dysprosium(III) sulfide (Dy$_2$S$_3$) (R$\bar{3}$c, No. 167)
functional: r²SCAN
formation energy: -2.40 eV/atom

Os$_2$Na$_3$O$_7$ (I4/mmm, No. 139)
functional: r²SCAN
formation energy: -1.44 eV/atom

Cs2CuAgH4 (C2)
functional: r²SCAN
formation energy: -0.17 eV/atom

CrTlCl$_3$ (C2/c, No. 15)
functional: PBE
formation energy: -1.02 eV/atom

LuSiH$_4$Cl$_3$ (R$\bar{3}$, No. 148)
functional: r2SCAN+rVV10
formation energy: -1.16 eV/atom

RhZrP (Pnma, No. 62)
functional: r²SCAN
formation energy: -1.39 eV/atom

CaCrF5 (C2/c)
functional: r2SCAN+U
formation energy: -3.56 eV/atom

CrMnAgF$_6$ (R3, No. 146)
functional: PBE
formation energy: -2.18 eV/atom

BaCuInSeS2 (Cmcm)
functional: r2SCAN+rVV10
formation energy: -1.17 eV/atom

K$_2$SrSe$_2$O$_8$ (R$\bar{3}$m, No. 166)
functional: r²SCAN
formation energy: -1.71 eV/atom

PdCl2 (C2/m)
functional: rev-vdW-DF2
formation energy: -0.57 eV/atom
observed: PdCl2 (phase not stated): formation enthalpy = -40.5 kcal/mol (298 K)

CsPO$_2$S (P$\bar{1}$, No. 2)
functional: r2SCAN0
formation energy: -1.95 eV/atom

Rb4AgAu4Zn (C2/m)
functional: r²SCAN
formation energy: -0.20 eV/atom

Fe3Al2Cr3O12 (R3)
functional: r²SCAN
formation energy: -2.33 eV/atom

Ba2Ga6Se11 (P1)
functional: r2SCAN+rVV10
formation energy: -1.09 eV/atom

Cs$_2$SBr$_6$ (Fm$\bar{3}$m, No. 225)
functional: r2SCAN+rVV10
formation energy: -0.99 eV/atom

Ga$_4$Ti (Im$\bar{3}$m, No. 229), spin-restricted
functional: r²SCAN
formation energy: 0.01 eV/atom

Li5CoNi2Si4 (P-3m1)
functional: PBEsol
formation energy: -0.45 eV/atom

CsH$_7$ (P2$_1$3, No. 198)
functional: r²SCAN
formation energy: -0.04 eV/atom

MgRuH8 (I-4)
functional: r2SCAN+rVV10
formation energy: -0.06 eV/atom

WLu$_2$Ba$_3$O$_9$ (P$\bar{3}$m1, No. 164)
functional: r2SCANh
formation energy: -3.29 eV/atom

PbPdLu (P6$_3$mc, No. 186)
functional: r²SCAN
formation energy: -0.68 eV/atom

TaInSr$_2$O$_6$ (R3, No. 146)
functional: r²SCAN
formation energy: -2.87 eV/atom

CoFeCrB$_4$ (Imm2, No. 44)
functional: PBE
formation energy: -0.41 eV/atom